gaseous MoMe(CO)2, name: dicarbonyl(methyl)molybdenum; B2GP-PLYP-D3(BJ)//ωB97X-D3(BJ) (remark: not checked against measurements; a ground state's spin is unsure); adiabatic electron affinity Eea 1.62 eV; VDE (anion) 2.71 eV
β-Ga2O3 (C2/m, monoclinic), C_O center, charge +3, spin 1/2, on the O site with 3 Ga at a mean 1.91 Å, about C1 symmetry, nucleus: O with 1 C at 1.37 Å and 2 Ga at 1.94 to 2.20 Å, 1.37 Å from the atom with the most spin; hybrid DFT (HSE06) (remark: this charge is never the stable one); p-orbital spin population in the atom's PAW sphere 0.054 electrons
Ti(C2H5)I3* ⟶ Ti(C2H4)I3* + H* at the Al-terminated (110) facet of γ-phase TiAl; harmonic transition-state theory on r²SCAN+rVV10//rev-vdW-DF2 (remark: the same calculation in rev-vdW-DF2 missed its lab check on barriers; the energy of spin polarization is rev-vdW-DF2's; the slab's lower magnetic state isn't used; further bonds break past the saddle); 200 °C forward rate constant, log10(k/s⁻¹) 4.0; 300 °C forward rate constant, log10(k/s⁻¹) 5.6; 400 °C forward rate constant, log10(k/s⁻¹) 6.7; log10 of the backward rate constant in site⁻¹ s⁻¹ at 300 °C and unit coverages 5.3
a-Ga-Zn-O (cation ratio Ga:Zn = 1:2), O atom (bonded to 1 Ga and 2 Zn; 3.10 Å from the defect) at interstitial H (charge -1; as a hydroxyl; nearest metals Ga at 2.4 Å, Zn at 2.5 Å, Zn at 2.5 Å, Zn at 2.6 Å and Zn at 3.0 Å); DFT (r2SCAN) (remark: such values missed their lab check; a learned potential made the glass; it may ionize in a larger cell; metals trap two of the electrons, and in HSE06 such forms are almost never as stable as charge +1); ¹⁷O quadrupolar coupling constant C_Q 5.45 MHz; electric field gradient asymmetry parameter 0.41